Q: What does r2SCAN+U give for MoO(SO4) (P21/m, #11)?
A: The E_form is -1.7 eV per atom.

Q: What does DFT (r2SCAN) give for the L10 CoNi (101) surface (P4/mmm, #123)?
A: The E_vac − EF is 5.0 eV.